r²SCAN+D3(BJ) run on TaRhZn2 in P4mm, neutral Ta vacancy, 32-atom cell finished: density of states within about 0.4 eV of the Fermi level = 0.441 states/eV per atom
HSEsol run on Sn6Ge3Si in Cm, no. 8 finished: density of states within about 0.4 eV of the Fermi level = 0.073 states/eV per atom
MACE-MPA-0 (machine-learned potential) run on In2Ga3P4As in Imm2, no. 44 finished: volume = 23.7 Å³/atom
r2SCAN meta-GGA run on Fe3Ni7 in C2/m, (100) surface, 12.4 Å film finished: surface energy = 2.47 J/m2